When La2Al3Si2 (C2/m) is calculated with r²SCAN, the reflectivity at 450 nm is 58 %, the reflectivity at 550 nm is 58 %, the reflectivity at 633 nm is 57 % and the reflectivity at 650 nm is 57 %.